Simulation summary

Calculations on one N2 molecule in glassy Zr₂Al₂O₇ (at one cell's bottleneck, in a ring of 3 Al, 2 Zr and 5 O atoms, centred 1.27 Å from the nearest atom of the undisturbed glass, closest contact N to O 2.07 Å, at the transition state) with r²SCAN+rVV10 (remark: a learned potential made the glass; bonds of the glass change; for the intact gas, which may also react with the glass; the gas is partly an ion, which semilocal DFT favours; one of the path's saddles is unconfirmed, so the barrier may be too low; a lower path may be missing) yield a Bader charge q_mol of the molecule of -0.32 e, a molecular bond length of 1.131 Å, a maximum atomic displacement of the glass of 1.23 Å, a ΔE_strain of the amorphous host of 3.05 eV and a deformation energy E_def remaining after guest removal of 0.06 eV.
With r²SCAN+rVV10, we obtain for one H2 molecule in glassy Y₂O₃ (static geometry at the minimum-energy site of one simulation cell, centre 1.78 Å from the closest atom of the guest-free glass, closest contact H···O = 1.99 Å) (remark: a learned potential made the glass; bonds of the glass change; for the intact gas, which may also react with the glass; counted from a lower form of the glass) a Bader charge q_mol of the molecule of -0.06 e, a molecular bond length of 0.767 Å, a maximum atomic displacement of the glass of 1.15 Å and a ΔE_strain of the amorphous host of 0.05 eV.
With r²SCAN+rVV10, we obtain for one HF molecule in glassy SiO_x at x = 1.75 (Si₄₀O₇₀ structural model) (static geometry at the minimum-energy site of one simulation cell, centre 2.74 Å from the closest atom of the guest-free glass, closest contact H···O = 1.77 Å) (remark: the glass is a bond-switching model) a Bader charge q_mol of the molecule of -0.04 e, a molecular bond length of 0.950 Å, a maximum atomic displacement of the glass of 0.11 Å and a ΔE_strain of the amorphous host of 0.07 eV.
With r²SCAN+rVV10, we obtain for one HF molecule in normal-density SiO₂ continuous random network generated by bond switching (static geometry at the minimum-energy site of one simulation cell, centre 2.7 Å from the closest atom of the guest-free glass, closest contact H···O = 1.76 Å) (remark: the glass is a bond-switching model) a Bader charge q_mol of the molecule of -0.04 e, a molecular bond length of 0.949 Å, a maximum atomic displacement of the glass of 0.12 Å and a ΔE_strain of the amorphous host of 0.06 eV.